{"formula": "rearranged amorphous SiO2 with free OH groups after adsorption of 4.1 HF/nm²", "case": "removal of one surface atom as SiF4(g), lateral cell area of 1.45 nm²", "xc": "RPBE//r²SCAN+rVV10", "remark": "not checked against measurements; a rebuilt layer, which a real surface needn't reach; an upper bound; one patch of a glass that a learned potential made", "removal energy at the easiest site found, with any ligands taken from the surface [eV]": 5.42}
{"formula": "In3AlAs4", "sg": "P-43m, No. 215", "case": "Ag_{In} defect, ordered phase of the alloy", "xc": "r²SCAN+rVV10 with HSE06 band edges", "remark": "a charge may not be stable; such peaks were too low in GaN", "Eem (radiative h⁺ capture, initial charge -2) [eV]": 0.75}
{"formula": "reaction Al(CH3)3* → Al(CH3)2* + CH3* on Al-terminated RuAl(100) precovered with 2.5 Me-amd per nm²", "case": "1.61 nm² cell, Me-amd: N,N'-dimethylacetamidinate", "xc": "RPBE//rev-vdW-DF2", "remark": "this method puts whole depositions too far uphill", "energy of reaction with all species adsorbed separately [eV]": 0.05}
{"formula": "theta-aluminum oxide", "case": "Mg_{Al} defect, charge 0, spin 1/2, on the Al site with 6 O at a mean 1.93 Å, about C1 symmetry, nucleus: O with 3 Al at 1.77 to 1.87 Å, 2.64 Å from the atom with the most spin", "xc": "PBEsol on HSE06 geometries", "remark": "HSE06, which gave the structure, may spread the hole too far", "¹⁷O A_iso [MHz]": -6.07, "uniaxial hyperfine constant b of the oxygen-17 nucleus (A∥ = a + 2b) [MHz]": -10.2, "CQ(¹⁷O) [MHz]": 3.07, "integrated spin magnetization in the atom's Voronoi volume [electrons]": 0.063}